## BaI<sub>6</sub>Pb<sub>2</sub> [P-62m]
r2SCAN+rVV10 results
volume: 38.2 A^3/atom

## TlSe-type InGaSe2 [I4/mcm]
vdW-DF-cx results
enthalpy of formation: -0.48 eV atom⁻¹

## Al<sub>12</sub>O<sub>21</sub>Sr<sub>8</sub>Te<sub>2</sub> [Pm]
r2SCAN with independent particles and HSE06's gap, at 589 nm results
birefringence at 589 nm (if below the direct band gap): 0.062
sub-direct-gap refractive index n(589 nm): 1.88

## Cl<sub>4</sub>LiNaZn [Pna2<sub>1</sub>]
r2SCAN+rVV10 results
enthalpy of formation: -1.80 eV atom⁻¹

## Ba<sub>2</sub>Hg<sub>2</sub>Zn [Immm]
r2SCAN+rVV10 results
photon-energy span of the hyperbolic band: 0.00 eV
chroma: 18
CIE 1976 lightness (L*): 82
redness (a*): -1
b* (yellowness/blueness): 18
lowest plasma energy E<sub>p</sub> over electric-field directions: 2.35 eV

## Ag<sub>2</sub>Al<sub>12</sub>O<sub>24</sub>Sr<sub>7</sub> [R3m]
an independent-particle absorption spectrum (r2SCAN, shifted to HSE06's gap) results
optical birefringence at 589 nm: 0.080
index of refraction at 589 nm: 1.91
computed optical absorption edge minus bandgap: 0.16 eV

## AuPSi [P6<sub>3</sub>mc]
r2SCAN, of the electrons alone, at long wavelengths results
linear birefringence: 0.074
index of refraction (n): 3.539

## LiNa<sub>2</sub>S<sub>4</sub>V [I-42m]
r2SCAN, of the electrons alone, at long wavelengths results
index of refraction (n): 2.392
linear birefringence: 0.029

## CuS<sub>2</sub>TlZn [I-4m2]
r2SCAN+rVV10 results
density ρ: 6.68 g/cm^3
energy relative to the most stable decomposition products: 61 meV/atom
atomization energy per atom: 3.40 eV atom⁻¹

## cadmium monochloride (CdCl) [C2/m]
r2SCAN results
high-frequency dielectric constant: 4.75

## O<sub>3</sub>SnZr [Pnma]
G0W0@r2SCAN (with r2SCAN's spin-orbit coupling added) results
computed minimum direct band gap (G0W0+SOC): 3.71 eV
computed minimum direct gap minus fundamental gap from G0W0 with spin-orbit coupling: 0.00 eV

## BaK<sub>2</sub>SnTe<sub>4</sub> [I-42m]
DD-r2SCANH with spin-orbit coupling results
computed bandgap: 1.97 eV